Calculated properties

When CuMn₂SnO₆ in R3, no. 146 is calculated with r²SCAN, the magnetic moment is 0.70 μB/atom.